DFT results

Calculations on AgSn in P21/m with r2SCAN yield a density of states at the Fermi level with spin-orbit coupling of 0.36 per eV per atom.
Calculations on LiSrHg$_2$F$_8$ in P$\bar{1}$, no. 2 with HSE06 yield a theoretical energy gap for one spin direction of 4.73 eV.